crystal	symmetry	case	functional	remark	energy of the lowest plasmon for the best-conducting or the mean polarisation [eV]
YTaB4	Pbam	-	r2SCAN, for the best-conducting or the mean polarisation	above a zero of ε1 at 0.96 eV that is too damped to count	19.56
Hg4In5Te	C2/m	-	r2SCAN+rVV10, for the best-conducting or the mean polarisation	-	11.04
Ti6Ni7	R-3m	-	r2SCAN, for the best-conducting or the mean polarisation	-	10.47
Y2ScTe4	C2/m	-	r2SCAN, for the best-conducting or the mean polarisation	-	1.11
La11Ru4Cd9	Cmmm	-	r2SCAN, for the best-conducting or the mean polarisation	-	11.48
Ti4Cd2O	C2/m	-	r2SCAN, for the best-conducting or the mean polarisation	above a zero of ε1 at 0.54 eV that is too damped to count	13.24
TbScTe	P4/nmm	wavelength: 633, thickness: 10	PBEsol, for the best-conducting or the mean polarisation	above a zero of ε1 at 0.67 eV that is too damped to count	15.13
Tb2Fe3Al	R-3m	-	r2SCAN, for the best-conducting or the mean polarisation	above a zero of ε1 at 0.34 eV that is too damped to count	15.40
SrNb4O6	P4/mmm	-	r2SCAN, for the best-conducting or the mean polarisation	above a zero of ε1 at 1.09 eV that is too damped to count	13.30
La4Cu3Bi8	P-42m	-	r2SCAN, for the best-conducting or the mean polarisation	above a zero of ε1 at 1.74 eV that is too damped to count	12.67
La2Ni5Cu12	R-3m	-	r2SCAN, for the best-conducting or the mean polarisation	above a zero of ε1 at 8.69 eV that is too damped to count	10.99
Ni8Ge2B3	Pmmn	-	r2SCAN+rVV10, for the best-conducting or the mean polarisation	above a zero of ε1 at 0.51 eV that is too damped to count	21.86
Y3S4	C2/m	-	r2SCAN+rVV10, for the best-conducting or the mean polarisation	-	1.56
Sc8CoCu2	C2/m	-	r2SCAN, for the best-conducting or the mean polarisation	above a zero of ε1 at 0.13 eV that is too damped to count	13.22
Sc6Ga2N	Fm-3m	-	r2SCAN, for the best-conducting or the mean polarisation	above a zero of ε1 at 0.31 eV that is too damped to count	0.94
Ba2Ni2Zn	R-3m	-	r2SCAN+rVV10, for the best-conducting or the mean polarisation	-	6.15
Sc5Hf5Ge6	Amm2	-	r2SCAN, for the best-conducting or the mean polarisation	above a zero of ε1 at 0.31 eV that is too damped to count	16.87
AgAuZn2	Fm-3m	wavelength: 633, thickness: 10	r2SCAN, for the best-conducting or the mean polarisation	above a zero of ε1 at 6.75 eV that is too damped to count	11.38
BiIn4Te3	I4/mmm	-	r2SCAN+rVV10, for the best-conducting or the mean polarisation	above a zero of ε1 at 1.38 eV that is too damped to count	14.02
ZrS	P4/nmm	wavelength: 930, thickness: 10	r2SCAN, for the best-conducting or the mean polarisation	-	3.57
Fe5Al4Si	P4/mmm	-	r2SCAN, for the best-conducting or the mean polarisation	above a zero of ε1 at 1.46 eV that is too damped to count	19.68
Sc4As3S	Cmmm	-	r2SCAN, for the best-conducting or the mean polarisation	above a zero of ε1 at 0.99 eV that is too damped to count	17.97
Ta	Im-3m	-	r2SCAN, for the best-conducting or the mean polarisation	above a zero of ε1 at 2.15 eV that is too damped to count	21.90
Ti4CN3	R-3m	-	r2SCAN+rVV10, for the best-conducting or the mean polarisation	above a zero of ε1 at 2.13 eV that is too damped to count	12.55
ErFeSi	P4/nmm	-	r2SCAN, for the best-conducting or the mean polarisation	above a zero of ε1 at 0.50 eV that is too damped to count	16.36
Sc4Co4Ge7	I4/mmm	-	r2SCAN, for the best-conducting or the mean polarisation	above a zero of ε1 at 1.60 eV that is too damped to count	18.04
CdAl5O8	F-43m	-	r2SCAN, for the best-conducting or the mean polarisation	-	1.64
ErUPt6	P4/mmm	-	r2SCAN+rVV10, for the best-conducting or the mean polarisation	above a zero of ε1 at 0.45 eV that is too damped to count	13.89
Sc11Ge10	I4/mmm	-	r2SCAN, for the best-conducting or the mean polarisation	above a zero of ε1 at 0.25 eV that is too damped to count	16.23
Ta3NbC	C2/m	-	r2SCAN, for the best-conducting or the mean polarisation	above a zero of ε1 at 2.94 eV that is too damped to count	22.02
Co7Ni3	Amm2	-	r2SCAN, for the best-conducting or the mean polarisation	above a zero of ε1 at 6.51 eV that is too damped to count	12.16
V6MoMn	P4/mmm	-	r2SCAN, for the best-conducting or the mean polarisation	above a zero of ε1 at 1.42 eV that is too damped to count	10.64